crystal & system & method & mean coordination bond length ⟨Zn–O(carboxyl)⟩ [Å] & mean length of the Zn–N bonds to the ligand's amine donors [Å] & Zn–water bond distance (avg.) [Å] & number of hydrogen bonds donated to outer-sphere water molecules & number of solute–outer water hydrogen bonds with the solute as acceptor \\
\hline
aqueous [Zn(C$_{6}$H$_{6}$NO$_{6}$)(H$_{2}$O)$_{2}$]⁻ ion & octahedral, singlet, ligand bound by 1 amine N and 3 carboxyl O; ligand, in any protonation state: nitrilotriacetate & B3LYP-D4/C-PCM with 12 explicit outer waters & 2.110 & 2.238 & 2.119 & 4 & 9 \\